Calculated properties

the one-electron reductive loss of 2 H2O from aqueous [Cu(C4H4O5)(H2O)5] giving [Cu(C4H4O5)(H2O)3]⁻ (ligand, in any protonation state: L-malate) was studied in ωB97M-V/SMD//B3LYP-D4 with no outer waters and a literature proton hydration energy (remark: this method missed its lab check; the method's mean absolute error on like measurements is 0.49 V), where its standard redox potential (vs. SHE) equals 0.28 V.
Within LC-ωPBE-D3(BJ)/SMD//B3LYP-D4 with no outer waters and a literature proton hydration energy, the aqueous [TiCl(OH)3(H2O)2]⁰/⁻ redox couple (remark: the same calculation in ωB97M-V/SMD missed its lab check; the method's mean absolute error on like measurements is 0.44 V) is found to have a standard redox potential (vs. SHE) of -0.74 V.
the aqueous half-reaction [TeOF2(OH)3]⁻ + 2 H⁺ + 2 e⁻ ⇌ [TeF2(OH)3]⁻ + H2O was studied in r2SCAN-D4/SMD//B3LYP-D4 with no outer waters (remark: the same calculation in ωB97M-V/SMD missed its lab check; the method's mean absolute error on like measurements is 0.26 V), where its standard redox potential (vs. SHE) equals 0.93 V.
Within ωB97M-V/SMD//B3LYP-D4 with no outer waters and a literature proton hydration energy, the one-electron reductive loss of H2O from aqueous [WO2F(OH)(H2O)2] giving [WOF(OH)3]⁻ (remark: this method missed its lab check; the method's mean absolute error on like measurements is 0.49 V) is found to have a standard redox potential (vs. SHE) of -0.42 V.
the aqueous half-reaction [WOF4(H2O)] + e⁻ ⇌ [WOF4(H2O)]⁻ was studied in PBE0-D3(BJ)/SMD//B3LYP-D4 with no outer waters and a literature proton hydration energy (remark: the same calculation in ωB97M-V/SMD missed its lab check; the method's mean absolute error on like measurements is 0.38 V), where its standard redox potential (vs. SHE) equals -0.11 V.
the aqueous half-reaction [TiF3(OH)2]⁻ + e⁻ ⇌ [TiF3(OH)2]²⁻ was studied in PBE0-D3(BJ)/SMD//B3LYP-D4 with 12 explicit outer waters (remark: the method's mean absolute error on like measurements is 0.19 V), where its standard redox potential (vs. SHE) equals -0.87 V.
Within ωB97M-V/SMD//B3LYP-D4 with 12 explicit outer waters, the aqueous half-reaction [GeF2(OH)2(H2O)2] + 2 H⁺ + 2 e⁻ ⇌ [GeF2(H2O)] + 3 H2O (remark: the method's mean absolute error on like measurements is 0.19 V) is found to have a standard redox potential (vs. SHE) of -0.14 V.
the aqueous half-reaction [WO2F4]²⁻ + e⁻ ⇌ [WO2F4]³⁻ was studied in PBE0-D3(BJ)/SMD//B3LYP-D4 with no outer waters and a literature proton hydration energy (remark: the same calculation in ωB97M-V/SMD missed its lab check; the method's mean absolute error on like measurements is 0.38 V), where its standard redox potential (vs. SHE) equals -2.16 V.